Simulation summary

## gaseous TiCl4(py), name: tetrachloro(pyridine)titanium
binary-encounter-Bethe (BEB) theory on Hartree-Fock orbitals with an ωB97M-V threshold results
remark: not checked against measurements
total electron-impact ionization cross section at 100 eV: 25.4 Å²
total electron-impact ionization cross section at 200 eV: 20.2 Å²
total electron-impact ionization cross section at 500 eV: 11.9 Å²
total electron-impact ionization cross section at 1000 eV: 7.20 Å²

## gaseous GaMe2(CF3), name: dimethyl(trifluoromethyl)gallium
binary-encounter-Bethe (BEB) theory on G0W0 levels//ωB97X-D3(BJ) results
remark: not checked against measurements
total electron-impact ionization cross section at 100 eV: 14.2 Å²
total electron-impact ionization cross section at 200 eV: 12.2 Å²
total electron-impact ionization cross section at 500 eV: 7.85 Å²
total electron-impact ionization cross section at 1000 eV: 4.98 Å²

## gaseous CrCl2, name: chromium dichloride
binary-encounter-Bethe (BEB) theory on G0W0 levels//ωB97X-D3(BJ) results
remark: not checked against measurements
total electron-impact ionization cross section at 100 eV: 10.1 Å²
total electron-impact ionization cross section at 200 eV: 8.21 Å²
total electron-impact ionization cross section at 500 eV: 4.93 Å²
total electron-impact ionization cross section at 1000 eV: 3.02 Å²

## gaseous Ge(allyl)Cl3, name: (allyl)trichlorogermane
binary-encounter-Bethe (BEB) theory on G0W0 levels//ωB97X-D3(BJ) results
remark: not checked against measurements
total electron-impact ionization cross section at 100 eV: 20.0 Å²
total electron-impact ionization cross section at 200 eV: 15.4 Å²
total electron-impact ionization cross section at 500 eV: 8.81 Å²
total electron-impact ionization cross section at 1000 eV: 5.28 Å²

## gaseous GaClI2, name: chlorodiiodogallium
binary-encounter-Bethe (BEB) theory on G0W0 levels//ωB97X-D3(BJ) results
remark: not checked against measurements
total electron-impact ionization cross section at 100 eV: 15.3 Å²
total electron-impact ionization cross section at 200 eV: 11.6 Å²
total electron-impact ionization cross section at 500 eV: 6.70 Å²
total electron-impact ionization cross section at 1000 eV: 4.08 Å²